We ran LDA on a substitutional Nb impurity at the Ti site (Nb_Ti) (site 1 of 2) in D024 TiPd₃ (1 in 12) and found that its D(E) averaged from about 0.4 eV below to about 0.4 eV above E_F is 0.586 states/eV per atom.
We ran HSE06 on a substitutional Sb impurity at the Si site (Sb_Si) in AuAg₂SiSe₄ (space group I4̄2m, No. 121) (1 in 4) and found that its ΔE_sub is 0.79 eV.